Computed values

Task: estimate the hybrid DFT (HSE06) result for BaCu2O2 (space group I41/amd) (+4.5% shear strain between [100] and [001]).
Answer: mean distance to the nearest neighbour 1.993 Å, shortest distance from O to its first shell of neighbours 1.829 Å and longest distance from O to its first shell of neighbours 1.841 Å

Q: What does hybrid DFT (HSE06) give for Hg2GeTe4 (space group I-4, no. 82) (+2.25% shear strain between [001] and [100])?
A: The mean distance to the nearest neighbour is 2.676 Å, the shortest distance from Te to its first shell of neighbours is 2.602 Å and the longest distance from Te to its first shell of neighbours is 2.865 Å.

Task: estimate the DFT (r2SCAN) result for Ba2MgSi (space group Amm2, no. 38) (on the lattice of Ba2AlSi).
Answer: mean distance to the nearest neighbour 3.057 Å and mean distance from the Mg site to its 2 nearest neighbours 2.628 Å

Task: estimate the DFT (r2SCAN) result for RbBe2F5 (space group C2, no. 5) (+4.5% shear strain between [010] and [100]).
Answer: mean distance to the nearest neighbour 1.679 Å, shortest distance from F to its first shell of neighbours 1.488 Å and longest distance from F to its first shell of neighbours 1.579 Å